Calculated properties

Nb1 S8 Sn3, 2D sheet, in-plane εxx = εyy = +1% | PBEsol | D(E) averaged from about 0.2 eV below to about 0.2 eV above EF: 0.361 states/eV per atom
Al5 Co1 Ta1 Ti1 (space group P4/mmm, tetragonal) | PBE | D(E) averaged from about 0.2 eV below to about 0.2 eV above EF: 0.616 states/eV per atom | GH: 78.87 GPa | E_Hill: 196.7 GPa | single-crystal elastic constant C11: 198.2 GPa | single-crystal elastic constant C12: 123.9 GPa | single-crystal elastic constant C13: 74.75 GPa
Ge4 Ni1 Pd1 Pt2 (space group Pm, monoclinic) | WC | D(E) averaged from about 0.2 eV below to about 0.2 eV above EF: 0.300 states/eV per atom
Nb1 S1 Se1, 2D sheet | r2SCAN | D(E) averaged from about 0.2 eV below to about 0.2 eV above EF: 0.866 states/eV per atom
Hg1 Mn2 Ni4 Si1 (space group R-3m, rhombohedral) | optB88-vdW | D(E) averaged from about 0.2 eV below to about 0.2 eV above EF: 0.626 states/eV per atom | DOS spin polarization near EF: -15.59 % | maximum spin magnetic moment on a single atom: 3.274 μ_B
NaCl-type InSb | r2SCAN | D(E) averaged from about 0.2 eV below to about 0.2 eV above EF: 0.609 states/eV per atom | average Fermi velocity: 9.681 10⁵ m/s
Ga4 Pd4 Sr1 Zr1 (space group P4mm, tetragonal), -4.5% equibiaxial strain in (001), other strain components zero | PBE | D(E) averaged from about 0.2 eV below to about 0.2 eV above EF: 0.567 states/eV per atom | energy difference ΔE with respect to the unstrained lattice: 55.03 meV/atom | mean biaxial stress (tension positive): -11.36 GPa
Hf1 Mo2 N4 W1 (space group C2/m, monoclinic), +3% equibiaxial strain in (001), other strain components zero | AM05 | D(E) averaged from about 0.2 eV below to about 0.2 eV above EF: 0.379 states/eV per atom
Ag1 Co4 Cu3 (space group I4/mmm, tetragonal), +1.6% axial strain in the [001] direction | revPBE | D(E) averaged from about 0.2 eV below to about 0.2 eV above EF: 0.927 states/eV per atom | DOS spin polarization near EF: -68.10 % | maximum spin magnetic moment on a single atom: 1.789 μ_B
Ni1 Pt1 Ru2 (space group P4/mmm, tetragonal) | PBEsol | D(E) averaged from about 0.2 eV below to about 0.2 eV above EF: 1.661 states/eV per atom | average Fermi velocity: 3.034 10⁵ m/s
Ag1 Co1 Zn2 (space group P4/mmm, tetragonal), +1% equibiaxial strain in (001), other strain components zero | r2SCAN (remark: doubtful) | D(E) averaged from about 0.2 eV below to about 0.2 eV above EF: 0.453 states/eV per atom
ThPd2H2 (space group P6/mmm) | r2SCAN | D(E) averaged from about 0.2 eV below to about 0.2 eV above EF: 0.421 states/eV per atom
F1 Nb1 P1 (space group P-6m2, hexagonal) | vdW-DF-C09 | D(E) averaged from about 0.2 eV below to about 0.2 eV above EF: 0.422 states/eV per atom
Au1 Li2 Mg3 (space group P-3m1, trigonal), biaxially strained by -1.5% in the (10-10) plane | PBEsol | D(E) averaged from about 0.2 eV below to about 0.2 eV above EF: 0.338 states/eV per atom | energy difference ΔE with respect to the unstrained lattice: 3.037 meV/atom | mean biaxial stress (tension positive): -1.623 GPa
Ru3Pt (space group Pm-3m) | PBE+SOC | D(E) averaged from about 0.2 eV below to about 0.2 eV above EF: 1.066 states/eV per atom | average Fermi velocity: 5.340 10⁵ m/s
Au1 In4 (space group C2/m, monoclinic), biaxially strained by +2% in the (100) plane | PBE | D(E) averaged from about 0.2 eV below to about 0.2 eV above EF: 0.417 states/eV per atom
LaPd5 (space group P6/mmm), -1.5% biaxial strain in the (0001) plane | SCAN | D(E) averaged from about 0.2 eV below to about 0.2 eV above EF: 0.730 states/eV per atom | energy difference ΔE with respect to the unstrained lattice: 6.096 meV/atom | mean biaxial stress (tension positive): -3.899 GPa
rock-salt VN (space group Fm-3m) | PW91 | D(E) averaged from about 0.2 eV below to about 0.2 eV above EF: 0.865 states/eV per atom | average Fermi velocity: 4.332 10⁵ m/s
Cu1 S3 Sc2 Se1 (space group P-6m2, hexagonal), +0.75% axial strain in the [11-20] direction | PBE+D3(BJ) | D(E) averaged from about 0.2 eV below to about 0.2 eV above EF: 0.326 states/eV per atom | DOS spin polarization near EF: -44.95 % | maximum spin magnetic moment on a single atom: 0.152 μ_B | energy difference ΔE with respect to the unstrained lattice: 0.284 meV/atom | stress along the uniaxial loading direction (positive for tension): 0.634 GPa
La2ScTiO6 (space group P4/mmm), at 8 GPa | PBE | D(E) averaged from about 0.2 eV below to about 0.2 eV above EF: 0.405 states/eV per atom | DOS spin polarization near EF: 10.89 %
cubic Laves phase TaCo2 | PBE | D(E) averaged from about 0.2 eV below to about 0.2 eV above EF: 1.417 states/eV per atom | DOS spin polarization near EF: -23.95 % | maximum spin magnetic moment on a single atom: 0.373 μ_B
TlNaO (space group P4/nmm) | PBEsol | D(E) averaged from about 0.2 eV below to about 0.2 eV above EF: 0.315 states/eV per atom
W2GeSi3 (space group Amm2), -2.25% biaxial strain in the (001) plane, other dimensions held | PBE (remark: doubtful) | D(E) averaged from about 0.2 eV below to about 0.2 eV above EF: 0.118 states/eV per atom
Hg1 Sn3 (space group P63/mmc, hexagonal) | PBE+D3 (remark: doubtful: the k-mesh, or the interpolation on it, may be too coarse) | D(E) averaged from about 0.2 eV below to about 0.2 eV above EF: 0.485 states/eV per atom